Computed values

Task: estimate the r²SCAN+rVV10 result for InSbSe (Pm, no. 6).
Answer: E_form of the lowest-energy stoichiometric antisite pair 1.78 eV

Q: What does r²SCAN give for Cu₂Al₂Se₃S (C2, no. 5)?
A: The E_form of the lowest-energy stoichiometric antisite pair is 1.25 eV.

Q: What does r²SCAN give for BeGeN₂ (Pna2₁, no. 33)?
A: The E_form of the lowest-energy stoichiometric antisite pair is 1.68 eV.

Task: estimate the r²SCAN result for MgCuZn (Imma).
Answer: E_form of the lowest-energy stoichiometric antisite pair 0.06 eV